Calculated properties

Formula & Symmetry & System & Method & Remark & Result \\
\hline
TiAlCo$_{4}$ intermetallic & F$\bar{4}$3m, #216 & - & DFT-r2SCAN & doubtful & ΔH$_{f}$ -0.27 eV/atom \\
Mg$_{3}$Hf$_{4}$Zr$_{2}$ intermetallic & P$\bar{1}$, #2 & 3 GPa & DFT-HSE06 & - & average DOS within approximately ±0.2 eV of the Fermi level 0.383 states/eV per atom \\
CdHgZn$_{2}$S$_{4}$ (cadmium mercury zinc sulfide) & P$\bar{4}$2m, #111 & +3.6% shear, axes [110] and [001] & DFT-r2SCAN & - & strain-induced change in total energy 2.942 meV per atom; τ$_{shear}$ 1.169 GPa \\
SrCoGa intermetallic & P4/nmm, #129 & - & DFT-HSE06 & - & average volume per atom 23.3 A^3/atom \\
MgNiCu intermetallic & Imma, #74 & - & r2SCAN+rVV10 & - & ΔH$_{f}$ -0.11 eV/atom \\
BaPd$_{2}$P$_{4}$ (barium palladium phosphide) & I4/mmm, #139 & - & DFT-PBEsol & - & frequency of the lowest Γ-point optical mode (negative values denote imaginary frequencies) 74.62 cm^-1 \\
MgAgF4 & I4/mcm & - & DFT-r2SCAN & without LO-TO splitting & highest phonon wavenumber at q = 0 (without LO–TO splitting) 475 cm^-1 \\
CaCdSe$_{2}$ (calcium cadmium selenide) & P4/mmm, #123 & - & DFT-PBEsol & - & Debye temperature from elastic constants 273.1 K \\